{"formula": "zirconium molybdate", "sg": "#12", "xc": "r2SCAN+D3(BJ)", "hole effective mass (harmonic mean over directions) [m_e]": 2.249}
{"formula": "LaSiNbO₆", "sg": "#163", "xc": "GGA-PBEsol", "remark": "doubtful", "hole effective mass (harmonic mean over directions) [m_e]": 1.212}